Compound; Symmetry; System; Functional; Work function Φ [eV]
Ca4In2N(103) surface; I41/amd; -; r2SCAN; 2.9
Zr2Ti3Ge4(11-1) surface; P21/c; -; r2SCAN; 4.4
OsPdAl2(001) surface; P4/mmm; -; r2SCAN; 3.8
V3CAs; Cmcm; (130) surface; PBEsol; 4.3
Lu3Pd4; R-3; (3-2-12) surface; r²SCAN+rVV10; 3.8
ThFe2Ge2(103) surface; I4/mmm; non-spin-polarized; r2SCAN; 4.3
Y2In3(201) surface; P4/mbm; -; r2SCAN; 4.0
NiCuBi2; P-3m1; (10-10) surface, no spin; r2SCAN; 4.2
Co2Si-type dinickel germanide(013) surface; -; non-spin-polarized; r2SCAN; 4.9
TiPtZn2(021) surface; Cmcm; -; r2SCAN; 4.4
KPtN(001) surface; P42/mmc; -; r2SCAN; 5.2
SrPd3Cu2(30-31) surface; P6/mmm; -; r²SCAN+rVV10; 3.9
Hf5Si3(10-11) surface; P63/mcm; -; r²SCAN+rVV10; 3.7
trinickel boride (Ni3B); Pnma; (111) slab, non-spin-polarized; LDA; 5.1
D1a WNi4(231) surface; -; non-spin-polarized; r2SCAN; 4.8
Zr3Ge(210) surface; P42/n; -; r²SCAN+rVV10; 3.5